Calculated properties

RuO* on C-precovered Ru(0001), 3.9 C nm⁻², lateral cell area: 1.02 nm²
functional: rev-vdW-DF2
remark: the search may have missed a lower arrangement of the layer
shortest adsorbate-surface Ru-Ru bond length: 2.48 Å
Ru–O bond length in the adsorbate: 1.68 Å